| formula | system | theory | remark | stable defect charge at EF − EV = 0, with EV that of a-Si3N4 [e] | stable defect charge for the Fermi level at the bottom of the conduction band of amorphous Si3N4 [e] |
|---|---|---|---|---|---|
| interstitial-type O defect near the boundary of a SiO2 layer on Si3N4 | within amorphous SiO2, 3.0 Å off interface 1, attached to 2 Si in charge state q = 0, to 2 Si in charge state q = -2 | hybrid DFT (HSE06) | one site in one model; shallow levels aren't counted; the defect moves or rebonds away from this site | 0.00 | -2 |